Simulation summary

With LDA+U, we obtain for BaO6SrTeZn in #216 an average electron effective mass of 0.24 mₑ. Calculations on Be2SSe in P-4m2 (+1.6% uniaxial strain along [110], other dimensions held) with HSE06 yield a theoretical VBM–CBM gap of 3.46 eV. Calculations on alpha-ThSi2-type LaGe2 in I41/amd with PBEsol yield a volume of 23.3 Å3/atom. With PET-OMat-S (machine-learned potential), we obtain for C2Ge3Si5 in #8 a bulk elastic modulus of 105 GPa.